Computed values

compound, symmetry, theory, result
C16H8In2O10, I4122, r2SCAN+rVV10, average Bader volume of In 11.5 Å³; average Bader volume of H 5.7 Å³; average Bader volume of C 9.5 Å³; average Bader volume of O 16.8 Å³
vanadium dioxide, P-1, r2SCAN+U, average Bader volume of V 7.1 Å³; average Bader volume of O 13.2 Å³
C18H15FN2O2, P-1, r2SCAN+rVV10, average Bader volume of C 10.0 Å³; average Bader volume of H 6.5 Å³; average Bader volume of O 15.7 Å³; average Bader volume of N 12.6 Å³; average Bader volume of F 16.4 Å³
BaInSi, P6_3/mmc, r2SCAN, average Bader volume of Ba 29.7 Å³; average Bader volume of In 30.3 Å³; average Bader volume of Si 31.9 Å³
CsAgBr2, P4/nmm, r2SCAN+rVV10, average Bader volume of Cs 39.2 Å³; average Bader volume of Ag 21.2 Å³; average Bader volume of Br 38.0 Å³
Nb12WAl3, Pmmm, r2SCAN, average Bader volume of Nb 17.5 Å³; average Bader volume of W 21.9 Å³; average Bader volume of Al 15.9 Å³
KTlBr4, Pnna, r2SCAN+rVV10, average Bader volume of K 21.6 Å³; average Bader volume of Tl 23.6 Å³; average Bader volume of Br 40.7 Å³
La2Fe2Si2B, C2/m, r2SCAN, average Bader volume of La 22.0 Å³; average Bader volume of Fe 14.8 Å³; average Bader volume of Si 21.5 Å³; average Bader volume of B 13.6 Å³
Ce3In, Pm-3m, r2SCAN, average Bader volume of Ce 27.1 Å³; average Bader volume of In 35.9 Å³
Ta6VRu5, Cmmm, r2SCAN, average Bader volume of Ta 14.1 Å³; average Bader volume of V 11.4 Å³; average Bader volume of Ru 18.3 Å³
V15Al, Pm-3m, r2SCAN, average Bader volume of V 13.4 Å³; average Bader volume of Al 15.9 Å³
Sc2CBr2, R-3m, r2SCAN+rVV10, average Bader volume of Sc 9.9 Å³; average Bader volume of C 18.9 Å³; average Bader volume of Br 30.3 Å³